When Br3 K1 Mg1 (R-3) is calculated with r²SCAN, the shear modulus is 9 GPa and the E is 23 GPa.
When RbGeSbO5 (Pna21) is calculated with G0W0 with spin-orbit coupling, the computed band-gap energy is 5.27 eV.
When H4 Mg3 O1 (P3m1) is calculated with r²SCAN, the cell volume per atom is 11.0 Å^3/atom.
We ran r²SCAN on B3 Cu1 Ti2 (Cmcm) and found that its net spin moment is 0.00 μB per atom.
We ran Boltzmann equation in PET-MAD, on a structure that the potential relaxed and DFT didn't, with Al's mass set to 69.7 on Al2 Ge1 Sb4 Zn1 (I-4) (temperature: 300, mass of: Al, mass: 69.7) and found that its MLIP-BTE ⟨κl⟩ at 300 K with one element assigned a different mass is 27.12 W/m-K, its κL along the highest-κL direction with one element's mass modified (BTE, MLIP, 300 K) is 28.06 W/m-K, its lattice thermal conductivity along the least conductive direction at 300 K (BTE, machine-learned potential, atomic mass of one element changed) is 25.25 W/m-K, its ratio of maximum to minimum directional lattice thermal conductivity at 300 K from the Boltzmann transport equation with a machine learning potential and a modified atomic mass for one element is 1.11, its average isotopically pure lattice thermal conductivity at 300 K (BTE, machine-learning potential, atomic mass of one element changed) is 27.64 W/m-K and its MLIP-BTE average phonon linewidth normalized by frequency at 300 K with mass substitution on one element is 0.59 %.
When C4 N1 Ti4 V1 (I4/m) is calculated with r²SCAN, the largest site-resolved magnetic moment is 0.66 μ_B, the saturation magnetization is 0.00 T, the abs(P(EF)) is 0.00 % and the energy of the lowest non-ferromagnetic order relative to the ferromagnetic state is -24 meV per magnetic atom.
We ran r2SCAN+U on O3 Tl2 V1 (P2₁/m) and found that its E_form is -1.67 eV/atom.
We ran r2SCAN+rVV10 on Pt2 Se2 Si1 Sn1 (R3) and found that its E_form is -0.63 eV/atom.
When CuMoO4 (P21/c) (temperature: 300) is calculated with Boltzmann equation in PET-MAD, on a structure that the potential relaxed and DFT didn't, the average fractional linewidth Γ/ω at T = 300 K from the phonon BTE with an ML potential is 10.12 %.
When schiavinatoite (NbBO₄) (temperature: 300) is calculated with r²SCAN, the maximum directional lattice thermal conductivity at 300 K from the Boltzmann transport equation with r2SCAN is 46.22 W/m-K, the average lattice thermal conductivity κL at 300 K without isotope scattering (Boltzmann transport equation, r2SCAN) is 38.65 W/m-K, the proportion of heat-carrying phonon scattering due to four-phonon interactions in an r2SCAN BTE calculation at 300 K is 2.2 %, the cutoff MFP giving half of the total lattice thermal conductivity at 300 K by the BTE with the r2SCAN meta-GGA is 109.2 nm, the BTE-calculated LTC along the a axis at 300 K using r2SCAN is 34.60 W/m-K and the lattice contribution to the thermal conductivity along b at 300 K (Boltzmann transport, r2SCAN meta-GGA) is 34.60 W/m-K.
We ran r2SCAN+rVV10 on Pt7Hf6SnS28 (R-3) and found that its cell volume per atom is 21.2 Å^3/atom.
When In1 Mg1 Rh1 (Fdd2) is calculated with r²SCAN, the E_form is -0.45 eV/atom.
When Ca1 Mo1 O6 Sr1 V1 (P4₂) is calculated with r²SCAN, the E_form is -2.84 eV/atom.
We ran r²SCAN on B1 Lu1 O3(13-42) (P6₃/m) and found that its surface energy γ is 1.05 J/m².
We ran r²SCAN on Ti2FeRu (Fm-3m) and found that its net spin moment is 0.00 μB per atom.
When Hf3 Te1 (Pm-3n) is calculated with r2SCAN, intrinsic part, bands filled at 300 K, the r²SCAN intrinsic SHC for a spin current polarized along its flow direction is 0 ħ/e S/cm and the intrinsic spin Hall conductivity calculated with r²SCAN is -11 ħ/e S/cm.
When Be2 Cu1 Ni2 Y1 (Cmmm) is calculated with GGA-PBEsol, the cell volume per atom is 12.3 Å^3/atom.
When Au1 Rb1 Zn2 (R3m) (spin-orbit: if heavy) is calculated with the Boltzmann equation for a metal (on r2SCAN's electron-phonon coupling, with PBEsol's spin-orbit correction), the resistivity due to phonon scattering at 300 K, calculated with the r2SCAN functional and any correction for spin-orbit interaction is 15.81 micro-ohm cm, the minimum eigenvalue of the electron-phonon resistivity tensor ρe-ph at 300 K is 10.97 micro-ohm cm, the resistivity anisotropy ρ_max/ρ_min is 12.25, the electronic mean free path ℓ at T = 300 K from r²SCAN, with any spin–orbit coupling correction included is 11.8 nm, the electron Drude lifetime τD at T = 300 K from r2SCAN, with spin–orbit correction if any is 11.2 fs and the r2SCAN resistivity of a square wire of width 8 nm at 300 K, including any spin-orbit correction is 20.6 micro-ohm cm.
We ran r2SCAN+rVV10 on RaPrCuS3 (Cmcm) (remark: 4f levels left out) and found that its computed band-gap energy is 1.39 eV.
When Be1 Ni1 O2(01-11) (P3m1) is calculated with r2SCAN+U (remark: may be polar), the surface energy γ is 1.34 J/m².
When La4 O13 Ra1 Si3 (P6₃) is calculated with r²SCAN, the cell volume per atom is 14.7 Å^3/atom.
We ran r²SCAN on Mn2 N1 Se1 (I-42d) and found that its net spin moment is 0.00 μB per atom.
When Ti2Nb (P-3m1) is calculated with r2SCAN+rVV10, the shear modulus is 27 GPa and the E is 75 GPa.
We ran HSE06+D3 on Mo3 S5 Se1 (Pna2₁) and found that its net spin moment is 0.00 μB per atom.